DFT results

Task: estimate the PBE0-D3(BJ)//ωB97X-D3(BJ) result for the gas-phase ion-pair formation e⁻ + (CF3)2CHOH → (CF3)2COH⁺ + H⁻ + e⁻ (parent molecule: hexafluoroisopropanol) (remark: not checked against measurements).
Answer: thermodynamic threshold energy at 0 K 12.07 eV

Q: What does r2SCAN-D4//ωB97X-D3(BJ) give for electron-impact ion-pair formation from gas-phase RhF2(NH2) producing RhF2⁻ and NH2⁺ (remark: not checked against measurements; a ground state's spin is unsure)?
A: The thermodynamic threshold energy at 0 K is 10.72 eV.

Q: What does PBE0-D3(BJ)//ωB97X-D3(BJ) give for the gas-phase ion-pair formation e⁻ + TiCl3(acac) → TiCl2(acac)⁺ + Cl⁻ + e⁻ (acac: acetylacetonato) (remark: not checked against measurements)?
A: The thermodynamic threshold energy at 0 K is 6.36 eV.

Task: estimate the B2GP-PLYP-D3(BJ)//ωB97X-D3(BJ) result for the gas-phase reaction e + CrO2(OH) → OH⁺ + CrO2 + 2e (remark: not checked against measurements; the double hybrid and the other functionals disagree; spin-contaminated).
Answer: thermodynamic threshold energy at 0 K 15.61 eV